Simulation summary

At the r²SCAN level, Agᵢ diffusion in monoclinic ZrO₂ [#14] (path: the lowest for long-range travel, charge +1) (remark: a rival form or path lies close; it may have changed its form; not checked against measurements) shows a migration energy at +2% biaxial strain in the (001) plane of 2.112 eV.